Simulation summary

Within r²SCAN, TbMn6Ge6 (P6/mmm, hexagonal) is found to have a nearest neighbours (Mn–Ge) of 2.52 Å, a nearest neighbours (Ge–Ge) of 2.53 Å and a nearest neighbours (Tb–Ge) of 2.81 Å.

Within r²SCAN, Ag2CuF4 (Cmmm, orthorhombic) is found to have a formation energy of -1.4 eV per atom.

Within r²SCAN, CaScAs (I4/mmm, tetragonal) is found to have a states at the Fermi level of 0.47 per eV per atom.

CuSi (Immm, orthorhombic) was studied in r²SCAN, where its bulk modulus equals 125 GPa.